Calculated properties

[GGA-PBEsol] Ba4AgGe (C2/c), (001) surface, 9.2 Å film: vacuum work function = 2.37 eV